- Sc3PdAuIn3 (P-6, no. 174): DFT (r2SCAN) minimum scandium–palladium bond distance d_min 2.78 Å, minimum scandium–gold bond distance d_min 2.86 Å, minimum palladium–indium bond distance d_min 2.92 Å